monoclinic HfSi5Ge6 (Cm) by DFT-PBE → mean atomic volume 23.2 Å³/atom
tetragonal Al4Cu (I4/mmm) by DFT-PBEsol → mean atomic volume 15.0 Å³/atom
trigonal Ge2Ga2Te5 (P-3m1) by rVV10 → mean atomic volume 28.6 Å³/atom
Hg2P3 (C2/m) by DFT-PBEsol → mean atomic volume 22.7 Å³/atom